DFT results

ScPb2NbO6 in Amm2; r2SCAN (remark: doubtful); electron band mass: 1.04 m₀
Ti3Co2Cu2 intermetallic in I4/mmm, tetragonal, at a pressure of 9 GPa; MACE-MPA-0 (machine-learned potential); V/N: 13.0 A^3/atom